Calculated properties

La5P4S in I4/mmm, #139; SevenNet-0 (machine-learned potential); volume 27.3 Å³/atom
CuGa2PSe2 in I-4m2, #119; DFT (PBEsol); bulk modulus 75 GPa